First-principles data

When Li_Mg-Ti_Mg in magnesium oxide (No. 225) is calculated with HSE06 (remark: shallow levels aren't counted), the most positive stable charge state is 1 e and the lowest stable net charge is -1 e.
We ran HSE06 on F on O's site next to a vacancy of Sc in cubic Sc2O3 (Ia-3) (remark: the host may rearrange around F_O–v_Sc(+2); shallow levels aren't counted) and found that its most positive stable charge state is 2 e.
We ran HSE06 on O_P-Si_Ga in zinc blende gallium phosphide (No. 216) (remark: shallow levels aren't counted) and found that its most positive stable charge state is 2 e.
We ran HSE06 on V_O-V_O in cassiterite (tin dioxide) (remark: v_O–v_O(+4) may not be converged; shallow levels aren't counted) and found that its most positive stable charge state is 4 e.
We ran HSE06 on C_N-Ti_Si in beta-silicon nitride (remark: shallow levels aren't counted) and found that its most positive stable charge state is 1 e and its lowest stable net charge is -2 e.
When Ga_Zr-Si_Zr in monoclinic zirconia is calculated with HSE06 (remark: the host may rearrange around Ga_Zr–Si_Zr(+2); shallow levels aren't counted), the most positive stable charge state is 2 e.
We ran HSE06 on V_Al-Hᵢ in zinc blende aluminum arsenide (No. 216) (remark: v_Al–H_i can rearrange into a lower defect; shallow levels aren't counted) and found that its most positive stable charge state is 1 e and its lowest stable net charge is -2 e.
When Hf on Ge's site in alpha-quartz GeO2 (P3121) is calculated with HSE06 (remark: shallow levels aren't counted), the most positive stable charge state is 1 e and the lowest stable net charge is 0 e.
When Be_Si-P_C in 4H-silicon carbide (No. 186) is calculated with HSE06 (remark: shallow levels aren't counted), the most positive stable charge state is 1 e and the lowest stable net charge is -1 e.
We ran HSE06 on F_N-Mg_Ga in wurtzite gallium nitride (remark: shallow levels aren't counted) and found that its most positive stable charge state is 1 e and its lowest stable net charge is -1 e.
When a vacancy of Ca next to interstitial H in CaF2 (Fm-3m) is calculated with HSE06 (remark: the host may rearrange around v_Ca–H_i(+1); shallow levels aren't counted), the most positive stable charge state is 1 e.
When V_O-V_O in cuprous oxide (No. 224) is calculated with HSE06 (remark: shallow levels aren't counted), the most positive stable charge state is 0 e and the lowest stable net charge is -1 e.